Mo₃S₂SeTe₃ [No. 8]; r2SCAN+rVV10+SOC (remark: doubtful: it includes the strain energy of another functional's geometry); E_form -0.61 eV atom⁻¹
tantalum aluminum silicide Ta₄AlSi [No. 97], Mo dopant on a Ta site (MoTa), substituted fraction x = 1/16; GGA-PBEsol; density of electronic states g(E) within roughly 0.4 eV on either side of the Fermi level 0.637 states/eV per atom
TaNi3 [R-3m], (0001) surface, 19.2 Å film; GGA-PBEsol; surface formation energy 2.44 J/m²
BaGeAs [No. 187], (112̄0) surface plane, d_slab = 18.3 Å; r²SCAN; average distance from each atom to its closest neighbor 2.768 Å; distance between the top and bottom atomic planes of the slab 17.34 Å; minimum interatomic distance 2.438 Å
ZrNbTe4 [C2/m], neutral Zr-on-Nb antisite, 36-atom cell; SG4; density of electronic states g(E) within roughly 0.4 eV on either side of the Fermi level 0.544 states/eV per atom
AuCoF6 [P-1], sheet, 2 layers; HSE; maximum site-projected spin moment 3.150 Bohr magnetons
Mn-Fe-Ni compound Mn₂FeNi [No. 119], (100) surface plane, d_slab = 5.2 Å; SOGGA (remark: doubtful); work function φ 4.54 eV
ordered InSe₀.₅S₀.₅ [No. 44], two-dimensional crystal, 1 ML; PBEsol+D3(BJ) (remark: doubtful: it includes the strain energy of another functional's geometry); E_form -0.43 eV atom⁻¹